Calculated properties

HSE06 with charge correction, and PBE+U band edges corrected to HSE06 run on Hg dopant in Al₁₂Ga₂₀In₄N₃₆ finished: EPL = 2.17 eV
VASP (PBE+U) run on Be in GaN finished: EPL = 1.83 eV, radiative capture coefficient Cn = 0.311 10⁻¹³ cm³/s
HSE06 with charge correction, and PBE+U band edges corrected to HSE06 run on Hg dopant in Al₈Ga₂₂In₆N₃₆ finished: EPL = 1.81 eV